{"compound": "Co3OsIr2", "space_group": "P-62m, hexagonal", "method": "r2SCAN", "total magnetic moment per atom [Bohr magnetons per atom]": 0.00}
{"compound": "Dy4OsIn", "space_group": "F-43m, cubic", "method": "r2SCAN", "remark": "4f moments left out", "total magnetic moment per atom [Bohr magnetons per atom]": 0.00}
{"compound": "VRh4Cu3", "space_group": "C2/m", "method": "r2SCAN", "total magnetic moment per atom [Bohr magnetons per atom]": 0.00}
{"compound": "CsLa2Ir6Al2As4", "space_group": "I4/mmm", "method": "r2SCAN", "total magnetic moment per atom [Bohr magnetons per atom]": 0.00}
{"compound": "CsZr28Se30", "space_group": "P-6, hexagonal", "method": "r2SCAN", "remark": "the magnetic order is undecided", "total magnetic moment per atom [Bohr magnetons per atom]": 0.03}
{"compound": "NaHf7Si7Te7", "space_group": "C2/c", "method": "r2SCAN", "total magnetic moment per atom [Bohr magnetons per atom]": 0.00}
{"compound": "Sc3SbTe3", "space_group": "I4132", "method": "r²SCAN+rVV10", "total magnetic moment per atom [Bohr magnetons per atom]": 0.00}
{"compound": "Cs2Zr27Bi18N18", "space_group": "C2/m, monoclinic", "method": "r2SCAN", "total magnetic moment per atom [Bohr magnetons per atom]": 0.00}